First-principles data

trigonal HfSn₂Se₆ (space group P-31m), free-standing 2D crystal, 3-layer slab | mTASK | theoretical smallest direct gap: 1.376 eV
cubic perovskite potassium vanadium trifluoride, Ba on the K site (Ba_K), 1 in every 8 substituted | vdW-DF-C09 (remark: not the ground state) | total magnetic moment per cell: 25 Bohr magnetons | largest atomic spin magnetic moment: 2.763 Bohr magnetons
(100) orthorhombic HfTiNi₂Si₂ surface (space group Pmn2₁), 7.4-Å-thick slab | r2SCAN | WF: 4.43 eV
AgCu3Al3 (space group R3m), (11-20) surface, 4.1 Å film | LDA (remark: doubtful: the cells may differ in a second way, such as a distortion that only some of them made, so their differences needn't come from the stated change) | WF: 4.61 eV
tetragonal indium phosphide (InP) (space group P4₂/mnm), (100) surface, 17.9-Å-thick slab | HSE12s | theoretical smallest direct gap: 1.783 eV [experiment: bulk InP (F-43m): band gap = 1.41 eV]
monoclinic ordered Co₃Si₁.₅Ge₀.₅ (space group Cm) | MACE-MPA-0 (machine-learned potential) | average volume per atom: 11.9 Å³ per atom
(010) trigonal Ca₂NiC₂ surface (space group P-3m1), 8.9-Å-thick slab | r2SCAN | surface energy: 0.72 J m⁻²
(101) tetragonal Fe₅Al₄Si surface (space group P4/mmm), 8.3-Å-thick slab | PBEsol (remark: doubtful) | magnetic moment: 0.41 Bohr magnetons per atom
In2GaP3 (space group Pmn21), neutral Ga vacancy, 24-atom cell, from the pure elements | optB88-vdW (remark: doubtful: it includes the strain energy of another functional's geometry) | E_form: 3.17 eV
monoclinic Hf₂TiSi₂ (space group C2/m) | TM | theoretical E_gap: 0.00 eV
YFe4Sn6, (001) film, about 9 Å thick (on the ordered crystal's own axes), with Ge for the outermost Sn | AM05 | WF: 4.63 eV
tetragonal Ta₃Ge₂ (space group P4/mbm), neutral Ge vacancy (VGe), 30-atom host supercell | r²SCAN+D3(BJ)-ATM | electronic density of states near the Fermi level (within about 0.4 eV): 0.422 states/eV per atom
(100) orthorhombic PdNi₂ surface (space group Immm), 3.9-Å-thick slab | PBEsol | average distance from each atom to its closest neighbor: 2.403 angstrom | z_max − z_min of the slab's atomic positions: 2.663 angstrom | smallest interatomic separation: 2.297 angstrom
TiNi2CuAl2 (space group Amm2), (010) surface, 4.2 Å film | r²SCAN+rVV10 (remark: doubtful: it includes the strain energy of another functional's geometry) | surface energy: 1.86 J m⁻²
(100) tetragonal NaLi₂AgI₄ surface (space group I-42m), 16.5-Å-thick slab | PBEsol | E_vac − E_VBM: 5.99 eV
tetragonal Sc₂InAlN₄ (space group P4mm), Ti on the Sc site (TiSc) (site 2 of 2), 1 in every 8 substituted | r2SCAN | cell length a: 3.145 angstrom | lattice parameter c: 8.864 angstrom | avg. dopant–NN distance (6 neighbors): 2.222 angstrom | lattice volume change on a per-atom basis: -0.925 %